Calculated properties

LDA gives Ti2Au2In3Ga [No. 69] a calculated band gap of 0.00 eV.
PET-MAD-S 1.6 (machine-learned potential) gives gallium orthotantalate (GaTaO4) [No. 65] (+3% uniaxial deformation along [100]) an energy relative to the unstrained cell of 15.50 meV/atom and a uniaxial stress, positive in tension of 14.97 GPa.